Calculated properties

With DFT-PBEsol, we obtain for As<sub>2</sub>Ga<sub>2</sub>GeSi<sub>5</sub> (R-3m) a bulk modulus of 80 GPa.